Formula, Case, Method, Remark, Result
amorphous Al2O3 surface with an OH density of 7.2 nm⁻², "reaction O-[C3H9Si]* + MoO2Cl2 → O-MoOCl2(O[C3H9Si])* at a full inhibitor layer of chlorotrimethylsilane (bound by SiMe3Cl + H* → SiC3H9* + HCl; 2.7 per nm²), supercell area of 1.11 nm²", ωB97M-V//r²SCAN+rVV10, not checked against measurements; one patch of a glass that a learned potential made; the slab has a lower form, transition-state energy (relative to the separated reactants) 0.85 eV; activation barrier (from the adsorbed state) 1.48 eV; reaction energy (from the separated reactants to the adsorbed products) -0.46 eV
amorphous Si3N4 with 4.3 NH2 and 4.3 NH per nm², "reaction N-H* + Ru(tmm)(CO)3 → N-Ru(CO)3(tmm·H)* (Ru(tmm)(CO)3 = tricarbonyl(trimethylenemethane)ruthenium) at a full inhibitor layer of butylamine (bound by BuNH2 → C4H11N*; 1.7 per nm²), less one molecule per cell,, 1.16 nm² cell", HSE06-D3(BJ)//r²SCAN+rVV10, "not checked against measurements; a lower path may exist; from a constrained structure, not a true saddle; its edge-sharing tetrahedra may be unusually reactive; one patch of a glass that a learned potential made; the slab has a lower form; the true top may be higher", "transition-state energy (relative to the separated reactants) 0.30 eV; activation barrier (from the adsorbed state) 1.11 eV; shift of the transition-state energy by the inhibitor (inhibited less uninhibited surface, each at its best site) -0.05 eV"
clean (110) facet of W, "reaction Zr(NMe2)4 → C8H23N4Zr* + H* (by C-H scission; Zr(NMe2)4 = tetrakis(dimethylamido)zirconium) at a full inhibitor layer of butanethiol (bound by BuSH → C4H9* + S* + ½ H2; 2.7 per nm²), supercell area of 1.48 nm²", optB88-vdW//r²SCAN+rVV10, not checked against measurements, "transition-state energy (relative to the separated reactants) -0.43 eV; activation barrier (from the adsorbed state) 0.54 eV; shift of the transition-state energy by the inhibitor (inhibited less uninhibited surface, each at its best site) 2.65 eV; reaction energy (from the separated reactants to the adsorbed products) -0.95 eV"
bare Cu(111), "reaction [C4H9O3P]H* + RuCp2 → [C4H9O3P]Ru(C5H5)* + CpH (RuCp2 = bis(cyclopentadienyl)ruthenium) at a full inhibitor layer of butylphosphonic acid (bound by BuPO3H2 → PC4H10O3* + ½ H2; 5.4 per nm²), less one molecule per cell,, 1.48 nm² cell", rev-vdW-DF2//r²SCAN+rVV10, "not checked against measurements; a higher saddle may lie on the way; from a constrained structure, not a true saddle; the reference layer relaxed to a lower form", transition-state energy (relative to the separated reactants) 3.13 eV; activation barrier (from the adsorbed state) 3.54 eV
"methylated a-SiO2 representing SiOCH, with surface densities of 2.8 nm⁻² for Si-CH3 and 1.4 nm⁻² for OH", "reaction O-H* + Hf(NMe2)4 → O-Hf(NMe2)3* + HNMe2 (Hf(NMe2)4 = tetrakis(dimethylamido)hafnium) at a full inhibitor layer of acetic acid (bound by AcOH + OH* → C2H3O2* + H2O; 0.7 per nm²), supercell area of 1.45 nm²", optB88-vdW//r²SCAN+rVV10, not checked against measurements; one patch of a glass that a learned potential made; the slab may have a lower form; the top may be a constrained point on the way into the layer, transition-state energy (relative to the separated reactants) -0.59 eV
bare TiN(100), "reaction Ru(tmm)(CO)3 → Ru(tmm)(CO)2* + CO* (Ru(tmm)(CO)3 = tricarbonyl(trimethylenemethane)ruthenium) at a full inhibitor layer of aniline (bound by aniline → C6H6N* + ½ H2; 4.5 per nm²), 1.78 nm² cell", rev-vdW-DF2//r²SCAN+rVV10, "not checked against measurements; from a constrained structure, not a true saddle; its electronic state is in doubt; the inhibitors move aside, over an unknown barrier", "transition-state energy (relative to the separated reactants) 4.65 eV; activation barrier (from the adsorbed state) 5.00 eV; shift of the transition-state energy by the inhibitor (inhibited less uninhibited surface, each at its best site) 4.95 eV"
amorphous HfO2 surface with an OH density of 6.7 nm⁻², "reaction Hf(NEtMe)4 → HfC12H32N4(H)* (in which the surface's O-H bond parts, with what it took from the surface in brackets; Hf(NEtMe)4 = tetrakis(ethylmethylamido)hafnium) at a full inhibitor layer of butanethiol (bound by BuSH + OH* → C4H9S* + H2O; 3.3 per nm²), less one molecule per cell,, supercell area of 1.19 nm²", ωB97M-V//r²SCAN+rVV10, "not checked against measurements; from a constrained structure, not a true saddle; one patch of a glass that a learned potential made", "transition-state energy (relative to the separated reactants) -1.17 eV; activation barrier (from the adsorbed state) 0.14 eV; shift of the transition-state energy by the inhibitor (inhibited less uninhibited surface, each at its best site) 0.48 eV"
bare Ru(0001), "reaction [C5H7O2]* + Ru(chd)(CO)3 → [C5H7O2]Ru(chd)(CO)2* + CO (Ru(chd)(CO)3 = tricarbonyl(1,3-cyclohexadiene)ruthenium) at a full inhibitor layer of acetylacetone (enol) (bound by Hacac → C5H7O2* + ½ H2; 2.5 per nm²), 1.57 nm² cell", optB88-vdW//r²SCAN+rVV10, not checked against measurements; an unconfirmed saddle, transition-state energy (relative to the separated reactants) 0.89 eV; activation barrier (from the adsorbed state) 1.80 eV
amorphous Si40O40N18C10H14 cell representing SiOCN with 11 at.% H, "reaction Si-O + HF → Si-F + H-O of one molecule with one Si-O bond, at one 1.65 Å bond picked for a low transition state, with the attacked Si bonded to 1 O, 2 N and 1 C, and the leaving O to 2 Si at an angle of 121° to the bond", r²SCAN+rVV10, "barely checked against measurements; the glass is a bond-switching model; probably about 0.2 eV too low, to judge by coupled cluster on molecules; the highest of 2 saddles", transition-state energy (relative to the free gas and the empty glass) 0.09 eV; activation barrier (from the molecule's lowest state beside the bond) 0.71 eV
bare Co(0001), "reaction [C6H5N]H* + Ru(EtCp)2 → [C6H5N]Ru(EtCp)* + EtCpH (Ru(EtCp)2 = bis(ethylcyclopentadienyl)ruthenium) at a full inhibitor layer of aniline (bound by aniline → C6H6N* + ½ H2; 2.0 per nm²), less one molecule per cell,, 1.47 nm² cell", optB88-vdW//r²SCAN+rVV10, not checked against measurements, transition-state energy (relative to the separated reactants) 1.09 eV; activation barrier (from the adsorbed state) 2.28 eV; reaction energy (from the separated reactants to the adsorbed products) 0.53 eV; reaction energy (from the separated reactants to the separated products) -0.55 eV
amorphous InGaZnO4 with 6.9 OH per nm², "reaction HfCl4 → HfCl3* + Cl* at a full inhibitor layer of aniline (bound by aniline + OH* → C6H6N* + H2O; 4.3 per nm²), less one molecule per cell,, 1.16 nm² cell", optB88-vdW//r²SCAN+rVV10, "not checked against measurements; from a constrained structure, not a true saddle; one patch of a glass that a learned potential made; the slab has a lower form", "transition-state energy (relative to the separated reactants) -0.52 eV; activation barrier (from the adsorbed state) 0.80 eV; shift of the transition-state energy by the inhibitor (inhibited less uninhibited surface, each at its best site) 1.17 eV"
amorphous silicon oxycarbide with 9% C and no H (modelled as Si42C10O64), "reaction Si-C + HF → Si-F + H-C of one molecule with one Si-C bond, mean over 3 typical bonds", r²SCAN+rVV10, "barely checked against measurements; the glass is a bond-switching model; probably about 0.2 eV too low, to judge by coupled cluster on molecules", transition-state energy (relative to the free gas and the empty glass) 1.95 eV; activation barrier (from the molecule's lowest state beside the bond) 2.19 eV